First-principles data

compound; case; functional; remark; formation energy (q = 0) [eV]
Ge on Si's site near the interface of pseudomorphic Si0.75Ge0.25 on Si(001); 0.7 Å into the Si from interface 1, at a site bonded to 4 Si, Fermi level at the VBM of Si0.75Ge0.25, against Ge and Si; HSE06; "one site in one model; not checked against measurements"; 0.04